First-principles data

According to PBEsol on HSE06 geometries, N at a substitutional site next to Pt at a substitutional site (N_{Si}–Pt_{Si}) in Si (charge 0, spin 1/2, about C1 symmetry, nucleus: Si with 4 Si at 2.35 to 2.38 Å, 3.81 Å from the atom with the most spin) (remark: this charge is never the stable one) has a N↑ − N↓ in the atom's Voronoi cell of 0.036 electrons.